DFT results

| crystal | functional | remark | work of separation [J/m²] |
|---|---|---|---|
| MgCu2-type YPt₂(110)/vacancy-ordered double perovskite Cs₂ZrCl₆(110) | r2SCAN+rVV10 | this method failed a lab check: work of separation | 0.52 |